Computed values

We ran r2SCAN+U+V (U and V by linear response) on CrTbTeO₆ (space group No. 163) (element: Cr) (remark: 4f moments left out) and found that its largest atomic magnetic moment from r²SCAN+U+V is 2.49 μ_B. We ran r2SCAN+rVV10 on RhSbSe (space group P213) and found that its mean atomic volume is 19.9 A^3/atom. We ran r2SCAN+rVV10 on CuC₃N₇H₄ (space group No. 2) and found that its largest atomic magnetic moment is 0.55 μ_B, its saturation magnetization is 0.00 T and its energy gain of the FM state over the most stable alternative spin configuration is -8 meV per magnetic atom. We ran DFT (r2SCAN) on β-lead(II) orthovanadate and found that its self-trapped electron level depth is 1.63 eV and its energy gain on self-trapping of an excess electron is 0.63 eV. We ran DFT (r2SCAN) on the (0001) face of Ga₇Rb (space group No. 166) and found that its γ_surf is 0.45 J m⁻². When ZnY₃Si₂ (space group No. 62) is calculated with DFT (r2SCAN), the volumetric mass density is 4.73 g cm⁻³, the energy relative to competing phases is 16 meV per atom, the cohesive energy (E_coh) is 4.59 eV per atom and the density of states at the Fermi energy is 0.44 per eV per atom. When GaBi₁₂O₂₀ (space group No. 197) is calculated with DFT (r2SCAN), the net magnetic moment μ is 0.00 Bohr magnetons per atom. When ordered Sn₀.₈₇₅Ge₀.₁₂₅O₅S (space group No. 2) is calculated with r2SCANh, the formation energy is -1.51 eV per atom. When Ce2Ni5B4 (space group C2/m) is calculated with DFT (r2SCAN), the volumetric mass density is 7.64 g cm⁻³, the energy relative to competing phases is 14 meV per atom, the cohesive energy (E_coh) is 5.58 eV per atom and the density of states at the Fermi energy is 0.69 per eV per atom. We ran HSEsol on Al₄In₄Cu₈Te₁₅I (space group No. 1) and found that its volumetric mass density is 5.67 g cm⁻³ and its energy relative to competing phases is 52 meV per atom. When the (10-10) surface of Sc4AsTe3 (space group P63/mmc) is calculated with r2SCAN+rVV10, the work function is 3.72 eV. When a neutral La monovacancy (VLa) in lanthanum diselenide (space group No. 14) (La-rich growth conditions) is calculated with r2SCAN+rVV10, the defect formation energy is 7.03 eV. When the (201̄) face of Al₇Pt₄La₃ (space group No. 12) is calculated with r2SCAN+rVV10, the work function is 3.87 eV. When tetragonal germanium disulphide (space group No. 122) is calculated with hybrid DFT (HSE06), the computed electronic band gap is 3.57 eV. Experimentally, GeS2 (amorphous, glass) has an optical gap of 3.2 eV (approximate). When the (0001) face of Al₂ZnAg (space group No. 160) is calculated with DFT (r2SCAN), the γ_surf is 0.96 J m⁻². We ran r2SCAN+rVV10 on Y3C2 (space group Fddd) and found that its shear modulus μ is 59 GPa and its Young's modulus E is 144 GPa.